MgScNi (001) surface in Cmcm, film 9.4 angstroms in thickness by DFT (LDA) → density of states N(E) averaged over approximately EF ± 0.2 eV 0.860 states/eV per atom
ZrNb3CN3 in P3m1 by DFT-HSE06 → density of states N(E) averaged over approximately EF ± 0.2 eV 0.357 states/eV per atom
Ca3Zn2Ga in P4/mmm, (110) surface, 7.6 Å film by DFT-r2SCAN (remark: doubtful) → density of states N(E) averaged over approximately EF ± 0.2 eV 0.793 states/eV per atom
Ca2In2Bi3, slab cut parallel to the (001) plane, ~10 Å slab cut parallel to {0001} of the hexagonal parent structure, with Cd occupying the outermost In sites by DFT-PBEsol → density of states N(E) averaged over approximately EF ± 0.2 eV 0.603 states/eV per atom
ZrTaC2 (010) surface in Pmmn, film 6.8 angstroms in thickness by DFT-PBEsol → density of states N(E) averaged over approximately EF ± 0.2 eV 0.287 states/eV per atom
La3Cu (110) surface in P4/mmm, film 12.8 angstroms in thickness by DFT-r2SCAN → density of states N(E) averaged over approximately EF ± 0.2 eV 1.339 states/eV per atom
Y4ZnAl3 in P4/mmm, (110) surface, 10.0 Å film by DFT-PBEsol → density of states N(E) averaged over approximately EF ± 0.2 eV 0.601 states/eV per atom
AuAl (100) surface in Pnma, film 6.2 angstroms in thickness by v2-sregTM → density of states N(E) averaged over approximately EF ± 0.2 eV 0.327 states/eV per atom